hydroxylated wurtzite ZnO(0001), with 5.6 bridging OH per nm², O atom (bonded to H and C, and to Zn of the surface; donating an H bond to O) of intact adsorbed iPrOH, coverage 0.92 per nm² / r²SCAN ΔSCF on r²SCAN+rVV10 geometries (remark: the slab has an unscreened polarization field; at best metastable, as a reacted form is lower; a bond of the surface opens) / ΔBE_final(O 1s) vs. substrate peak: 1.21 eV